crystal, space group, system, method, average volume per atom [Å^3/atom]
scandium indium aluminum nitride Sc₃In₂AlN₆, C2/m, (001)-plane biaxial strain: +1.5%, PET-OMat-S (machine-learned potential), 11.8
gallium aluminum nitride Ga₃AlN₄, P3m1, P = 5 GPa, DFT-PBE, 11.5